Calculated properties

According to PBEsol, a substitutional Cl impurity at the S site (next to 3 Cd and 1 Mg) in monoclinic MgCd2S2Se (#8) (under -2.4% of biaxial strain in the (11-20) plane (on the ordered crystal's own axes), 1 in 8) has a lattice parameter a of 7.006 Å, a length of lattice vector b of 4.326 Å, a cell parameter along the c axis of 9.888 Å, an average distance from the dopant site to its 4 nearest neighbors of 2.666 Å and a relative change in volume per atom of 1.796 %.
At the AM05 level, a neutral Cu antisite on the In site in alpha-copper indium selenide (32-atom cell) (remark: doubtful) shows a total magnetization of the cell of 0.006 μB.
At the HSE06@PBE level, the B1 magnesium monosulfide(001) surface (12.9 Å film) shows an EA of 2.32 eV.
At the r2SCAN+SOC level, SrPtZnGa (R3m) (remark: doubtful: it includes the strain energy of another functional's geometry) shows a ΔEf of -0.68 eV atom⁻¹.